{"formula": "Zn2GaAl", "sg": "C2/m", "case": "at 16 GPa", "xc": "HISS", "volume [Å³ per atom]": 13.7}
{"formula": "HgCu₂SiS₄", "sg": "Pc, No. 7", "xc": "r2SCAN+rVV10", "mean electron mass [electron masses]": 0.19}